Simulation summary

ordered HgS₀.₄Se₀.₂Te₀.₄ (R3m)
functional: Stillinger-Weber (force field)
remark: without LO-TO splitting
highest optical phonon frequency at Γ: 331 cm-1

BiK₂S₄Y (P2/m)
functional: GW (G0W0 from r2SCAN)
calculated lowest direct band-gap energy E_dir: 3.383 eV